Calculations on a surface Ge atom (bonded to O and Ge, and to 2 O of the adsorbate; 1.2 Å below the adsorbate-free surface's top heavy atom) beside reacted O3 (split into O (on Ge) and O2 (on Ge)) on Ge(100)-(2×1):H,OH with one of each on every dimer and all OH along the same edge of the row (at a coverage of 0.78/nm²) with PBEsol ΔSCF on r2SCAN+rVV10 geometries (remark: a 3p hole stands in for the 3d one; other products may be lower) yield a Ge 3d5/2 binding energy (referenced to the vacuum level of the adsorbate-free surface, calibrated to one measured line) of 35.14 eV and a germanium 3d5/2 core-electron binding energy shift (ΔCEBE) from the same level in the substrate of 1.27 eV.
Calculations on Al substituting for Si at an undissociated screw dislocation in Si (No. 227) (Burgers vector 1/2⟨110⟩, line along ⟨110⟩, core structure: glide set, reconstructed with a double period, one defect per 15.4 Å of line) with HSE06 on r2SCAN geometries (remark: the same calculation in r2SCAN missed its lab check) yield a defect–dislocation interaction energy, attraction counted as positive, Fermi energy 0.22 eV above the valence band edge of 0.37 eV and a defect–dislocation interaction energy, attraction counted as positive, Fermi energy 0.95 eV above the valence band edge of 0.36 eV.
Calculations on the reaction Rh(acac)(cod)* → Rh(cyclo[CH2CH2CHCHCH2CHCHCH])(acac)* + H* on Rh(111) precovered with 7.6 O per nm² (1.57 nm² cell, acac: acetylacetonate, cod: 1,5-cyclooctadiene) with rev-vdW-DF2 (remark: the layer has a lower arrangement that the search missed; the layer rearranges into a higher form than its reference, and a lower one may exist; the search may have missed a lower arrangement of the layer) yield a C-H bond length in the transition state (breaking bond) of 1.59 Å, a magnitude of the imaginary frequency at the transition state in the rigid-slab approximation of 248 cm-1, a q_Bader(ads) at the TS of 0.48 e and a ZPE correction to the forward barrier of -0.20 eV.
Calculations on a surface Al atom (bonded to 6 Ru and 3 Al, and to Ru of the adsorbate; 0.2 Å below the adsorbate-free surface's top heavy atom; one of 2 alike) beside intact adsorbed (benzene)(1,3-cyclohexadiene)ruthenium on bare, unpassivated (110) RuAl (at a coverage of 1.00/nm²) with r2SCAN on r2SCAN+rVV10 geometries (remark: partly dissociated, with a bond stretched by over 18%; at best metastable, as a reacted form is lower) yield a ground-state q_Bader(Al) of 1.91 e, a final-state Bader charge of Al, including the core-hole charge of 0.51 e and a range of initial-state Al 2p3/2 core-level shifts among like atoms (max − min) of 0.20 eV.
With r2SCAN meta-GGA, we obtain for an O atom (bonded to 2 In and 2 Zn; 3.46 Å from the defect) at an O vacancy (charge +2; the missing O was bonded to 4 Zn; nearest metals Zn at 2.5 Å, Zn at 2.6 Å, Zn at 2.6 Å, Zn at 2.9 Å and Zn at 3.0 Å) in amorphous In-Ga-Zn-O (In:Ga:Zn = 5:1:6) (remark: such values missed their lab check; a learned potential made the glass) a ¹⁷O C_Q of 3.91 MHz and an EFG tensor asymmetry of 0.61.
With DD-r2SCAN, we obtain for a P interstitial defect in Cu2O (No. 224) (in the lowest-energy configuration along its migration path) (remark: a rival form or path lies close; not checked against measurements) a lowest principal elastic dipole moment at charge +1 and EF = Ev (positive sign: defect expands the lattice) of 10.2 eV, a middle principal elastic dipole moment at charge +1, Fermi level at VBM (sign convention: positive expands the crystal) of 11.3 eV and a largest eigenvalue of the defect force-dipole tensor at charge +1, with the Fermi level at the valence band edge (positive when the defect expands the lattice) of 11.5 eV.
With HSE06 hybrid DFT, we obtain for a Si vacancy with added 2 H near the interface of HfO2/SiO2 on Si(001) (3.0 Å into the Si from interface 1, the upper (001) face of Si against SiO2) (remark: one site in one model) a net magnetic moment (spin only) in charge state +1 of 1 μ_B and a highest Hirshfeld atomic spin density, on Si, q = +1 of 0.36 μ_B.
With G0W0@ωB97X-D3(BJ)//ωB97X-D3(BJ), we obtain for gaseous Al(allyl)3 (name: tris(allyl)aluminium) a vertical ionization energy from occupied level 1 (counted from the HOMO, degenerate levels as one) of 8.5 eV.
With transition-state theory on RPBE//r2SCAN+rVV10, we obtain for the reaction O-H* + O-SiCl3* → (O)2SiCl2* + HCl (later ligand exchange; following O-H* + SiCl4 → O-SiCl3* + HCl; the grafted Si is bonded to two O and one OH of the surface) on hydroxylated monoclinic-phase HfO2(001) at 7.6 bridging OH per nm² (periodic cell with a 1.06 nm² cross section) (remark: r2SCAN+rVV10 missed its lab check on barriers; the forward barrier counts from a state in which a bond has already changed; the products lie above the transition state) a log10 of the rate constant of crossing the barrier from an intermediate in s⁻¹, 100 °C of 3.3, a log10 of the rate constant of crossing the barrier from an intermediate in s⁻¹, 200 °C of 5.4, a log10 of the rate constant of crossing the barrier from an intermediate in s⁻¹, 300 °C of 6.7 and a log10 of the rate constant of crossing the barrier from an intermediate in s⁻¹, 400 °C of 7.7.
With GGA-PBEsol, we obtain for a single layer of Al2Te3 adopting an α-In2Se3-type lattice (in a form with sixfold metals and the middle anion off-centre, on its own relaxed lattice) (remark: not checked against measurements; the gap closes away from the polar form, so it's sensitive to the k-mesh) a relative energy with respect to the polar structure of 1.78 meV per 5-atom cell.
With DD-RSH-CAM, we obtain for a Si interstitial defect in ordered In0.25Al0.75P (No. 215) (ordered alloy) (remark: the guest may have taken a host atom's site) a distance between Si and its nearest neighbor P in the +4 charge state of 2.25 Å and a distance between Si and its nearest neighbor P in the 0 charge state of 2.27 Å.
With HISS, we obtain for N-decorated O vacancy near the interface of amorphous SiO2 on amorphous InGaZnO4 (depth in a-InGaZnO4 = 2.2 Å, relative to interface 1) (remark: one site in one model; a lower structure may be missing; the passivant doesn't stay bonded at the defect; includes a wider rearrangement of the stack; an unsure charge correction; not checked against measurements) an E_reaction (passivation, N2 reservoir) at EF = E_midgap of amorphous InGaZnO4, negative for exothermic of 1.36 eV and a passivation reaction energy with NH3 as source and 3/2 H2 as by-product, EF at mid-gap of amorphous InGaZnO4 (negative if exothermic) of 2.59 eV.
Calculations on NO adsorbed on Ru(0001) precovered with 3.1 Me-amd per nm² (1.59 nm² cell, Me-amd: N,N'-dimethylacetamidinate) with RPBE//rev-vdW-DF2 (remark: the same calculation in rev-vdW-DF2 missed its lab check on clean surfaces; the layer rearranges into a higher form than its reference, and a lower one may exist) yield a ΔE_ads (negative for stable adsorption) of -1.78 eV.
Calculations on the etch step (*O)3SiCl + HF(g) → (*O)2SiClF + *OH (HF breaking the Si-O back bond) on α-cristobalite SiO2(101) with 4.9 Cl per nm² (1.63 nm² cell) with r2SCAN+rVV10 yield a vacuum-aligned HOMO level of the starting slab of -8.57 eV, a vacuum-aligned LUMO level of the starting slab of -1.77 eV and an outward dipole moment of the cell at the TS relative to the unreacted surface of -0.09 e Å.
Calculations on diffusion of the interstitial C along the (011) twin boundary in C54 TiSi2 (with a the shortest axis and c the longest) with r2SCAN meta-GGA (remark: not checked against measurements) yield an Em along [100] of 1.03 eV, an Em along [01-1] of 0.97 eV, a migration barrier along the easiest direction, referenced to bulk of -0.01 eV and a migration barrier in the easiest direction minus the bulk's, plus the segregation energy of -0.14 eV.
Calculations on an O atom (neighbours Ga at 1.86 Å (which has 4 O), In at 2.05 Å (5 O), Ga at 2.23 Å (5 O)) in amorphous In-Ga-Zn oxide (In:Ga:Zn = 2:3:1) (defect-free, quenched sample 6) with r2SCAN meta-GGA (remark: not checked against measurements; a learned potential made the glass) yield an initial-state ΔBE(O 1s) vs. the O mean in the defect-free film of 0.27 eV.
With G0W0@ωB97X-D3(BJ)//ωB97X-D3(BJ), we obtain for gaseous B(PH3) (name: (phosphine)boron) (remark: not checked against measurements; a ground state's spin is unsure) a vertical ionization energy from occupied level 7 (counted from the HOMO, degenerate levels as one) of 15.3 eV, a vertical ionization energy from occupied level 8 (counted from the HOMO, degenerate levels as one) of 15.7 eV and a vertical ionization energy from occupied level 9 (counted from the HOMO, degenerate levels as one) of 22.3 eV.
Calculations on a C atom (in C8H20N2Ti; bonded to 2 H, N and C; one of 4 alike) of the adsorbed product of the step O-H* + O-Ti(NEt2)3* → (O)2Ti(NEt2)2* + HNEt2 (earlier: Ti(NEt2)4 binds at O-H and loses NEt2 as HNEt2) on anatase TiO2(001) hydroxylated to 4.7 terminal OH groups/nm² (at a coverage of 0.78/nm²) with HSE06 ΔSCF on r2SCAN+rVV10 geometries (remark: not checked against measurements; the real surface's full reconstruction is left out; the product may have lower forms) yield a core-level C 1s binding-energy shift (relative to C bonded to 2 H, N and C in gaseous Ti(NEt2)4) of 0.33 eV.
With PBE0-D3(BJ)/SMD//B3LYP-D4, we obtain for Ga–O bond cleavage in Ga(OH)2(H2O)-OGa(OH)2(H2O) (a cluster model of Ga2O3) by H2SO4 in aqueous solution (pathway via initial coordination of the entering group to the metal, an alternative to the lowest one located, 3 additional explicit waters, preassembled etchant at 1 mol/L) (remark: this method missed its lab check; the metal has fewer neighbors than in many solids, so may react far more easily than its film; the metal may hold too few waters; ωB97M-V's barriers on metals are below measured ones; forms with a further bridge, which can be much lower, were left out) an overall free-energy barrier ΔG‡ (25 °C, largest climb from the reactants or any earlier minimum) of 49.5 kJ/mol.
Calculations on Be on Al's site next to Y on Al's site in wurtzite AlN (P63mc) (charge 0, spin 1/2, about C1 symmetry, nucleus: Al with 4 N at 1.85 to 1.92 Å, 1.92 Å from the atom with the most spin) with r2SCAN on HSE06 geometries yield a quadrupole coupling constant CQ(²⁷Al) of -5.42 MHz and a net spin within the atom's Voronoi cell of -0.004 electrons.
Calculations on a complex of P on the Si site and P on the Si site in ZrSiO4 (No. 141) (charge +1, spin 1/2, about Cs symmetry, nucleus: O with 1 Si at 1.61 Å and 2 Zr at 2.18 to 2.21 Å, 2.18 Å from the atom with the most spin) with DD-PBE0 on HSE06 geometries (remark: this charge is never the stable one) yield an a_iso(¹⁷O) of 6.16 MHz, a uniaxial hyperfine constant b of the oxygen-17 nucleus (A∥ = a + 2b) of -2.11 MHz and a net spin within the atom's Voronoi cell of 0.041 electrons.
Calculations on a bilayer of WSSe (Se-W-S from the bottom) on WSSe (S-W-Se from the bottom) in AbA BcB stacking (at +2% biaxial strain, sites lettered from the bottom, anions in capitals) with DFT-LDA (remark: not checked against measurements) yield a vdW gap d_vdW (atomic plane to atomic plane) of 3.097 Å, a potential step (top vacuum minus bottom vacuum) of -59.6 mV, a rigid-layer shear mode frequency of 17.4 cm-1, a rigid-layer compressional mode frequency of 27.0 cm-1, an EVB(K) − E_(VB−1)(K) of 75 meV and a V_top − V_bottom (mean electrostatic potential at each layer's atoms) of -57.3 mV.
With r2SCAN meta-GGA, we obtain for the 13 O atoms (those within 4 Å of the defect) at an O vacancy holding one H (charge +1; as H on metal; the missing O was bonded to 1 In and 2 Ga; nearest metals Ga at 1.8 Å, Ga at 2.0 Å, In at 2.6 Å, In at 3.3 Å and In at 3.3 Å) in amorphous In-Ga oxide (In:Ga = 2:1) (remark: not checked against measurements; a learned potential made the glass; without the cell's charged background, about 0.2 eV higher per unit of positive charge) an average initial-state O 1s core-level binding energy shift relative to the same atoms in the defect-free structure of 0.11 eV.
With ωB97X-D3(BJ), we obtain for the homogeneous gas reaction Nb(CH3)3Cl2 + SiCl2 → Nb(SiCl2CH3)(CH3)2Cl2 (bond insertion) a Nb Hirshfeld charge (product) of 0.66 e and a Si Hirshfeld charge (product) of 0.19 e.